First-principles data

| crystal | symmetry | system | functional | remark | highest phonon wavenumber at q = 0 (without LO–TO splitting) [cm^-1] |
|---|---|---|---|---|---|
| Fr5CuO2Te | P4/mmm | -2% (110) biaxial strain | DFT-PBEsol | without LO-TO splitting | 618 |
| stibnite antimony trisulfide | - | - | PET-OMat-S+D3(BJ) (machine-learned potential) | without LO-TO splitting | 325 |